With r2SCAN+rVV10, we obtain for SrCoO6I (space group P312) a V/N of 13 Å³/atom. Calculations on ReRh2 (space group Cmcm) (at 7.5 GPa) with r2SCAN yield a lattice parameter along the a axis of 2.683 angstrom, a lattice parameter b of 14.09 angstrom, a unit-cell parameter c of 4.312 angstrom, a mass density of 15.97 g cm⁻³, a mean nearest-neighbour distance of 2.644 angstrom and a d_min(Rh–first shell) of 2.628 angstrom.